Computed values

With HSE06 (partly with r²SCAN force constants) + T-matrix and Boltzmann transport, we obtain for C at the Hf position in monoclinic HfO2 (P21/c) (charge -4, C relaxed off the site, like an interstitial beside a vacancy, no free-carrier scattering, 1e20 defects/cm³, axes a < b < c) (remark: the same calculation in r2SCAN missed its lab check on dopants that give free carriers; the defect's scattering is probably a little low; the host's anharmonic force constants fit less well than usual) a κL along a at 300 K of 8.81 W/mK, a lattice thermal conductivity along the b axis at 300 K of 9.07 W/mK and a lattice thermal conductivity perpendicular to the ab plane at 300 K of 7.73 W/mK. Calculations on the band of the bend of OH bonded to Si (mixed with the Si-O stretch of OH bonded to Si; one mode per cell) at the reacting site after the step O-H* + SiHCl3 → O-SiHCl2* + HCl on amorphous SiO2 with 4.1 OH per nm² (1.5 nm² cell) with r²SCAN+rVV10 (remark: one small patch, and a learned potential made the glass; the product may have lower forms) yield a contribution of the assigned motion to the band of 45 %. With LAK on r²SCAN geometries, we obtain for Si3Ge (P-4m2) doped with aluminum to 3.8×10²⁰ cm⁻³ (1.04% of the silicon sites) (ordered alloy, periodic array of neutral dopants, site beside 2 Si and 2 Ge, at the undoped r2SCAN lattice, site symmetry mm2, no spin-orbit coupling) (remark: the same calculation in HSE06 missed its lab check; another form is close in energy, and other methods may prefer it) a calculated change in Eg on adding as many holes to the undoped host in jellium of 0.007 eV, an optical effective mass for the same hole doping modelled by a uniform neutralising background instead of dopants of 0.340 m0 and a bare plasma frequency ωp of the pristine host at equal hole density in a uniform neutralising background of 1.24 eV. Calculations on an O atom (bonded to 3 In and 1 Zn; 2.68 Å from the defect) at an O vacancy holding one H (charge +1; as H on metal; the missing O was bonded to 3 In and 1 Ga; nearest metals In at 2.1 Å, Ga at 2.2 Å, In at 2.3 Å, In at 2.7 Å and Zn at 3.0 Å) in amorphous In-Ga-Zn oxide (In:Ga:Zn = 4:1:1) with r²SCAN (remark: not checked against measurements; a learned potential made the glass; without the cell's charged background, about 0.2 eV higher per unit of positive charge; with the core hole its sign may differ) yield a ΔEB(O 1s, initial state) with respect to the pristine-film O average of 0.58 eV and an initial-state oxygen 1s core-electron binding energy minus that of the same atom without the defect of 0.16 eV. Calculations on aqueous [Cu(C2O4)2(H2O)]²⁻ (square pyramidal, doublet, ligand bound by 4 carboxyl O; ligand, in any protonation state: oxalate) with B3LYP-D4/C-PCM with no outer waters yield a Cu–O coordination distance for the bound carboxyl group of 1.976 Å and a d(Cu–OH2) of 2.367 Å. With ωB97M-V//ωB97X-D3(BJ), we obtain for the gas-phase dissociative ionization e⁻ + Sn(NH2) → Sn⁺ + NH2 + 2 e⁻ (remark: not checked against measurements) a thermodynamic threshold energy at 0 K of 10.06 eV. Calculations on As_2O≡Ga• near Al2O3 on cation-terminated In0.5Ga0.5As(001) (0.4 Å into the In0.5Ga0.5As from interface 1, the upper cation-terminated (001) face of In0.5Ga0.5As against Al2O3) with TASK (remark: one site in one model; the same calculation in HSE06 failed its lab check on Si and SiC) yield an effective correlation energy U (negative for negative-U behavior), charge state 0 of 0.33 eV. Calculations on thermal-mode ALD Ru on Ru(0001) (precursor: RuOF4, co-reactant: SiH(CH3)3) (doses: 10 Pa for 2 s then 100 Pa for 10 s, with 5 s purges) with a mean-field microkinetic model on rev-vdW-DF2 (worse than guessing on published processes) (remark: this model missed its lab check; some by-products' volatility is assumed; no growth of Ru, with solid SiO2 favoured; that may be false, as this functional puts deposition too far uphill) yield a net number of Ru atoms deposited per unit area per cycle at 300 °C of 0.00 atoms/nm². With RPBE on rescaled PBEsol geometries, we obtain for the (3 3 -2) facet of WSi2 (C11b structure, unreconstructed, vicinal to (110), lowest-energy edge termination in PBEsol at midway chemical potentials, whose least coordinated atom is Si with 5 neighbours, with 1 more Si atom per period than the crystal and its terraces would have) (remark: not checked against measurements) a surface energy per unit area (chemical potentials midway between the pure elements' limits) of 2.06 J/m^2. Calculations on electron-impact dissociative attachment of Rh(O)H gas forming RhH and O⁻ with ωB97M-V//ωB97X-D3(BJ) (remark: not checked against measurements; unsure, as CCSD(T) disagrees) yield a thermodynamic threshold energy at 0 K of 2.04 eV. With rev-vdW-DF2//r²SCAN+rVV10, we obtain for the reaction O-H* + SiMe3(NHSiMe3) → O-SiMe3* + SiMe3(NH2) (first ligand exchange) on hydroxylated alpha-Al2O3 (0001) surface with 15.3 bridging OH groups per square nanometre (1.37 nm² cell) (remark: r2SCAN+rVV10 missed its lab check on barriers) an Ea from the adsorbed state of 1.97 eV, a transition state energy with respect to the isolated reactants of 1.28 eV, a reverse activation energy from the adsorbed products of 2.14 eV and an overall activation energy, largest rise from any state to a later one, with desorption included of 1.97 eV. Calculations on a substitutional Mo dopant in cubic diamond (C) (charge +1, 1 unpaired electron, no free-carrier scattering, 1e20 defects/cm³) with HSE06 (partly with r²SCAN force constants) + T-matrix and Boltzmann transport (remark: the same calculation in r2SCAN missed its lab check on dopants that give free carriers; leaves out scattering by the defect's spin or reorientation; rough, as its electronic state depends on the k-points) yield a lattice thermal conductivity reduction at 300 K of 87 % and a thermal resistivity increment ΔW (300 K) of 2.6 m K/kW.